DFT results

crystal, space group, method, current spin polarization P (majority minus minority) [%]
Y2AlSi2, No. 71, r2SCAN meta-GGA, 0.0
AuIn2, R-3m, r2SCAN meta-GGA, 0.0
SrAg2Zn2, No. 139, r2SCAN meta-GGA, 0.0
alpha-Sr2VO4, -, r2SCAN meta-GGA, 100